Compound  Symmetry  Case  Method  Remark  Formation enthalpy [eV]
V2Pt9Au  P4/mmm  neutral Pt vacancy (site 3 of 4), 24-atom cell, from the pure elements  AM05  doubtful: it includes the strain energy of another functional's geometry  2.0